At the r²SCAN level, orthorhombic Pt₆BaLi₆ in No. 71 shows an E_f of -0.7 eV/atom.

At the r2SCAN with independent particles and HSE06's gap level, CuPt-type GaInP₂ (gap: HSE06, wavelength: 589, thickness: 500) shows a polarization-dependent absorption edge shift of 0.18 eV, a linear absorption coefficient at a wavelength of 589 nm of 1.75 per μm, a maximum theoretical power conversion efficiency (PCE) of a solar absorber layer 500 nm thick of 22.6 % and an IPA optical dielectric constant of 8.88.

According to r²SCAN, Sr2CaPd in Pnma has a compression modulus of 23 GPa.

According to r2SCAN+rVV10, orthorhombic CdSeO₄ in No. 31 has a crystallographic density Dx of 5.36 g/cm^3, a signed distance to the hull of all other phases (positive above) of -30 meV per atom and a cohesive energy (E_coh) of 3.60 eV/atom.